crystal & symmetry & case & method & remark & result \\
\hline
AgCa$_{2}$Sn$_{4}$Zn$_{3}$ & #21 & - & PBEsol & - & lattice constant a 6.320 Å; lattice constant b 6.345 Å; lattice constant c 11.48 Å \\
Cd$_{3}$Se$_{4}$Sn(100) surface & #121 & 15.6 Å film & N12 & doubtful: it includes the strain energy of another functional's geometry & surface energy 0.5 J/m² \\
ReW$_3$S$_2$Se$_6$ & Pm, #6 & neutral missing selenium atom (VSe) (site 5 of 6), 24-atom cell, from the pure elements & r²SCAN+rVV10 & - & defect formation energy 2.2 eV \\
S$_{4}$Se$_{2}$Sn$_{2}$Ti & #12 & - & r²SCAN+rVV10 & doubtful: it includes the strain energy of another functional's geometry & energy of formation -0.8 eV per atom \\